Simulation summary

We ran DFT-r2SCAN on willemite-type Zn2GeO4 and found that its √⟨u²⟩ per Cartesian component for Zn at 0 K is 0.043 Å, its √⟨u²⟩ per Cartesian component for Ge at 0 K is 0.037 Å and its √⟨u²⟩ per Cartesian component for O at 0 K is 0.060 Å.

When AlPSe3S (P1) is calculated with r²SCAN and r²SCAN+rVV10, the max. EO coefficient r_ij is 7.06 pm/V, the largest EO figure of merit n³r is 101 pm/V and the largest n³r divided by the dielectric constant along the field is 12.7 pm/V.

When nickel gallium vanadium selenide (NiGaV3Se8) (R3m, No. 160) is calculated with DFT-r2SCAN, the r.m.s. amplitude of thermal vibration of Se along the c-axis at T = 298 K is 0.090 Å and the u_rms of Se perpendicular to c at 298 K is 0.091 Å.

We ran r²SCAN + spin-orbit coupling on electron carriers in strontium magnesium copper antimonide (Sr3Mg2Cu2Sb4) (P-3m1, No. 164) (remark: The undoped crystal's own electrons and holes change the coefficient by 10 μV/K or more up to 10¹⁹ per cm³ at 600 K and up to 10²⁰ at 900 K, and the second set's often at heavier doping and lower temperature too. Those values, of which some even have their sign reversed, hang on the gap, and on giving electrons and holes the same relaxation time. r2SCAN usually makes a gap too narrow. HSE06 gives these bands a gap of 0.60 eV) and found that its thermoelectric power at 900 K and a carrier density of 1e+18 cm⁻³ is 45 μV/K, its thermoelectric power at 900 K and a carrier density of 1e+19 cm⁻³ is -109 μV/K, its thermoelectric power at 900 K and a carrier density of 1e+20 cm⁻³ is -294 μV/K and its thermoelectric power at 900 K and a carrier density of 1e+21 cm⁻³ is -140 μV/K.